monoclinic (P21/c) Hf0.5Zr0.5O2 with La on 6.25% of the cation sites, Ge on 3.12% of the cation sites and compensating vacancies on 1.56% of the O sites, stress-free, one quasi-random Zr15Hf14La2GeO63 cell by r²SCAN+rVV10 → mean q_B(La) 2.14 e, mean q_B(Hf) 2.72 e, mean q_B(Zr) 2.68 e, mean q_B(Ge) 2.52 e, mean q_B(O) -1.35 e
P42/nmc ZrO₂ containing 12.5 cation% La, 6.25 cation% Ti and compensating vacancies on 3.12% of O sites, stress-free, one quasi-random Zr26La4Ti2O62 cell by r²SCAN+rVV10 (remark: the tetragonal cell is distorted, and is tetragonal only on average) → mean q_B(La) 2.15 e, mean q_B(Zr) 2.69 e, mean q_B(Ti) 2.32 e, mean q_B(O) -1.34 e
P42/nmc Hf₀.₅Zr₀.₅O₂ containing 12.5 cation% La, 6.25 cation% Ti and compensating vacancies on 3.12% of O sites, stress-free, one quasi-random Hf13Zr13La4Ti2O62 cell by r²SCAN+rVV10 (remark: the tetragonal cell is distorted, and is tetragonal only on average) → mean q_B(La) 2.15 e, mean q_B(Hf) 2.72 e, mean q_B(Zr) 2.69 e, mean q_B(Ti) 2.32 e, mean q_B(O) -1.35 e
tetragonal (P42/nmc) phase of HfO₂ doped with La on 12.5% of cation sites, with 3.12% of the O sites vacant for charge compensation, clamped to the polar phase's (111) plane at 0% biaxial strain, in its own lowest orientation, one quasi-random Hf28La4O62 cell by r²SCAN+rVV10 (remark: the tetragonal cell is distorted, and is tetragonal only on average; nearer to cubic than to tetragonal) → mean q_B(La) 2.15 e, mean q_B(Hf) 2.73 e, mean q_B(O) -1.37 e
cation-anion co-doped m-HfO₂ (P21/c), La on 12.5% of cation sites, F on 6.25% of anion sites, stress-free, one quasi-random Hf28La4O60F4 cell by r²SCAN+rVV10 → mean q_B(La) 2.17 e, mean q_B(Hf) 2.72 e, mean q_B(O) -1.36 e, mean q_B(F) -0.81 e
Hf₀.₅Zr₀.₅O₂ (polar orthorhombic, Pca2_1) co-doped with La on 12.5% and Si on 6.25% of cation sites, with charge-compensating vacancies on 3.12% of the O sublattice, stress-free, one quasi-random Hf13Zr13La4Si2O62 cell by r²SCAN+rVV10 → mean q_B(La) 2.17 e, mean q_B(Hf) 2.71 e, mean q_B(Zr) 2.68 e, mean q_B(Si) 3.31 e, mean q_B(O) -1.38 e
Hf₀.₅Zr₀.₅O₂ with the monoclinic P21/c structure and dual cation substitution by La (12.5%) and Nb (12.5%), stress-free, one quasi-random Hf12Zr12La4Nb4O64 cell by r²SCAN+rVV10 → mean q_B(La) 2.14 e, mean q_B(Hf) 2.72 e, mean q_B(Zr) 2.68 e, mean q_B(Nb) 2.86 e, mean q_B(O) -1.32 e
antipolar Pbca-ZrO₂ with 6.25% of the host cations replaced by lanthanum and 6.25% by tantalum, stress-free, one quasi-random Zr28La2Ta2O64 cell by r²SCAN+rVV10 → mean q_B(La) 2.15 e, mean q_B(Zr) 2.69 e, mean q_B(Ta) 3.04 e, mean q_B(O) -1.34 e
tetragonal (P42/nmc) phase of Hf₀.₅Zr₀.₅O₂ doped with La on 6.25% of cation sites, with 1.56% of the O sites vacant for charge compensation, clamped to the polar phase's (001) plane at -1% biaxial strain, in its own lowest orientation, one quasi-random Hf15Zr15La2O63 cell by r²SCAN+rVV10 → mean q_B(La) 2.14 e, mean q_B(Hf) 2.73 e, mean q_B(Zr) 2.69 e, mean q_B(O) -1.36 e
polar orthorhombic (Pca21) Hf₀.₇₅Zr₀.₂₅O₂ with La on 12.5% of the cation sites and compensating vacancies on 3.12% of the O sites, stress-free, one quasi-random Hf21Zr7La4O62 cell by r²SCAN+rVV10 → mean q_B(La) 2.15 e, mean q_B(Hf) 2.72 e, mean q_B(Zr) 2.67 e, mean q_B(O) -1.36 e
cation-anion co-doped m-HfO₂ (P21/c), La on 3.12% of cation sites, F on 1.56% of anion sites, stress-free, one quasi-random Hf31LaO63F cell by r²SCAN+rVV10 → mean q_B(La) 2.15 e, mean q_B(Hf) 2.72 e, mean q_B(O) -1.36 e, mean q_B(F) -0.80 e
monoclinic P21/c phase of HfO₂ with 6.25% of its cations replaced by La, one adjacent cation plane after another along the c axis of the polar phase, and 1.56% of its O atoms removed for charge neutrality, stress-free, Hf30La2O63 cell by r²SCAN+rVV10 → mean q_B(La) 2.09 e, mean q_B(Hf) 2.72 e, mean q_B(O) -1.36 e
Hf₀.₅Zr₀.₅O₂:La (18.8 cat%) in the monoclinic P21/c phase with compensating V_O on 4.69% of sites, stress-free, one quasi-random Hf13Zr13La6O61 cell by r²SCAN+rVV10 → mean q_B(La) 2.15 e, mean q_B(Hf) 2.71 e, mean q_B(Zr) 2.66 e, mean q_B(O) -1.36 e
Hf₀.₅Zr₀.₅O₂ (polar orthorhombic, Pca2_1) co-doped with La on 3.12% and Y on 3.12% of cation sites, with charge-compensating vacancies on 1.56% of the O sublattice, stress-free, one quasi-random Hf15Zr15LaYO63 cell by r²SCAN+rVV10 → mean q_B(La) 2.12 e, mean q_B(Hf) 2.73 e, mean q_B(Zr) 2.68 e, mean q_B(Y) 2.25 e, mean q_B(O) -1.36 e
monoclinic (P21/c) ZrO2 with La on 12.5% of the cation sites and compensating vacancies on 3.12% of the O sites, with the dopants filling adjacent cation planes in turn, normal to the polar phase's a axis, stress-free, Zr28La4O62 cell by r²SCAN+rVV10 → mean q_B(La) 2.14 e, mean q_B(Zr) 2.67 e, mean q_B(O) -1.34 e
monoclinic (P21/c) HfO2 with La on 18.8% of the cation sites and compensating vacancies on 4.69% of the O sites, stress-free, one quasi-random Hf26La6O61 cell by r²SCAN+rVV10 → mean q_B(La) 2.14 e, mean q_B(Hf) 2.70 e, mean q_B(O) -1.36 e
Hf₀.₅Zr₀.₅O₂:La,Ga (P21/c monoclinic), La on 3.12% and Ga on 3.12% of cation sites, compensating vacancies on 1.56% of O sites, stress-free, one quasi-random Hf15Zr15LaGaO63 cell by r²SCAN+rVV10 → mean q_B(La) 2.13 e, mean q_B(Hf) 2.72 e, mean q_B(Zr) 2.68 e, mean q_B(Ga) 2.03 e, mean q_B(O) -1.35 e
P42/nmc ZrO₂ containing 6.25 cation% La, 3.12 cation% Ce and compensating vacancies on 1.56% of O sites, stress-free, one quasi-random Zr29La2CeO63 cell by r²SCAN+rVV10 → mean q_B(La) 2.15 e, mean q_B(Zr) 2.69 e, mean q_B(Ce) 2.42 e, mean q_B(O) -1.34 e
P42/nmc tetragonal ZrO₂ containing 6.25% lanthanum and 6.25% tantalum on the metal sites, clamped to the polar phase's (001) plane at 0% biaxial strain, in its own lowest orientation, one quasi-random Zr28La2Ta2O64 cell by r²SCAN+rVV10 → mean q_B(La) 2.16 e, mean q_B(Zr) 2.69 e, mean q_B(Ta) 3.00 e, mean q_B(O) -1.34 e
polar Pca2₁ HfO₂ with cation-site fractions of 12.5% La and 6.25% W, stress-free, one quasi-random Hf26La4W2O64 cell by r²SCAN+rVV10 → mean q_B(La) 2.15 e, mean q_B(Hf) 2.73 e, mean q_B(W) 3.11 e, mean q_B(O) -1.34 e
P42/nmc tetragonal Hf₀.₅Zr₀.₅O₂ containing 6.25% lanthanum and 6.25% tantalum on the metal sites, stress-free, one quasi-random Hf14Zr14La2Ta2O64 cell by r²SCAN+rVV10 → mean q_B(La) 2.16 e, mean q_B(Hf) 2.73 e, mean q_B(Zr) 2.70 e, mean q_B(Ta) 3.00 e, mean q_B(O) -1.35 e
antipolar Pbca-ZrO₂ with 3.12% of the host cations replaced by lanthanum and 3.12% by niobium, stress-free, one quasi-random Zr30LaNbO64 cell by r²SCAN+rVV10 → mean q_B(La) 2.15 e, mean q_B(Zr) 2.69 e, mean q_B(Nb) 2.88 e, mean q_B(O) -1.34 e
antipolar orthorhombic (Pbca) ZrO2 with La on 18.8% of the cation sites and compensating vacancies on 4.69% of the O sites, stress-free, one quasi-random Zr26La6O61 cell by r²SCAN+rVV10 → mean q_B(La) 2.15 e, mean q_B(Zr) 2.67 e, mean q_B(O) -1.35 e
Hf₀.₅Zr₀.₅O₂ (polar orthorhombic, Pca2_1) co-doped with La on 12.5% and Ce on 6.25% of cation sites, with charge-compensating vacancies on 3.12% of the O sublattice, stress-free, one quasi-random Hf13Zr13La4Ce2O62 cell by r²SCAN+rVV10 (remark: the polar phase is strongly distorted) → mean q_B(La) 2.15 e, mean q_B(Hf) 2.72 e, mean q_B(Zr) 2.68 e, mean q_B(Ce) 2.40 e, mean q_B(O) -1.35 e
Hf₀.₅Zr₀.₅O₂:La (12.5 cat%) in the monoclinic P21/c phase with compensating V_O on 3.12% of sites, clamped to the polar phase's (001) plane at -2% biaxial strain, in its own lowest orientation, one quasi-random Hf14Zr14La4O62 cell by r²SCAN+rVV10 → mean q_B(La) 2.14 e, mean q_B(Hf) 2.70 e, mean q_B(Zr) 2.67 e, mean q_B(O) -1.35 e
polar orthorhombic (Pca21) Hf₀.₅Zr₀.₅O₂ with La on 12.5% of the cation sites and compensating vacancies on 3.12% of the O sites, stress-free, one quasi-random Hf14Zr14La4O62 cell by r²SCAN+rVV10 → mean q_B(La) 2.15 e, mean q_B(Hf) 2.72 e, mean q_B(Zr) 2.67 e, mean q_B(O) -1.36 e
monoclinic (P21/c) HfO2 with La on 6.25% of the cation sites and Ta on 6.25% of the cation sites, clamped to the polar phase's (001) plane at +2% biaxial strain, in its own lowest orientation, one quasi-random Hf28La2Ta2O64 cell by r²SCAN+rVV10 → mean q_B(La) 2.14 e, mean q_B(Hf) 2.72 e, mean q_B(Ta) 3.03 e, mean q_B(O) -1.35 e
(La,Nb)-codoped HfO₂ in the non-polar Pbcn phase, with La on 3.12% and Nb on 3.12% of cation sites, stress-free, one quasi-random Hf30LaNbO64 cell by r²SCAN+rVV10 → mean q_B(La) 2.17 e, mean q_B(Hf) 2.74 e, mean q_B(Nb) 2.90 e, mean q_B(O) -1.36 e
polar orthorhombic (Pca21) HfO2 with La on 6.25% of the cation sites, Gd on 6.25% of the cation sites and compensating vacancies on 3.12% of the O sites, stress-free, one quasi-random Hf28La2Gd2O62 cell by r²SCAN+rVV10 → mean q_B(La) 2.14 e, mean q_B(Hf) 2.72 e, mean q_B(Gd) 2.21 e, mean q_B(O) -1.37 e
monoclinic (P21/c) ZrO2 with La on 6.25% of the cation sites and W on 3.12% of the cation sites, stress-free, one quasi-random Zr29La2WO64 cell by r²SCAN+rVV10 → mean q_B(La) 2.14 e, mean q_B(Zr) 2.68 e, mean q_B(W) 3.12 e, mean q_B(O) -1.33 e
HfO₂ with the monoclinic P21/c structure and dual cation substitution by La (6.25%) and Nb (6.25%), clamped to the polar phase's (001) plane at -2% biaxial strain, in its own lowest orientation, one quasi-random Hf28La2Nb2O64 cell by r²SCAN+rVV10 → mean q_B(La) 2.13 e, mean q_B(Hf) 2.71 e, mean q_B(Nb) 2.88 e, mean q_B(O) -1.34 e
antipolar orthorhombic (Pbca) Hf0.5Zr0.5O2 with La on 6.25% of the cation sites, Ti on 3.12% of the cation sites and compensating vacancies on 1.56% of the O sites, stress-free, one quasi-random Zr15Hf14La2TiO63 cell by r²SCAN+rVV10 → mean q_B(La) 2.14 e, mean q_B(Hf) 2.72 e, mean q_B(Zr) 2.69 e, mean q_B(Ti) 2.35 e, mean q_B(O) -1.35 e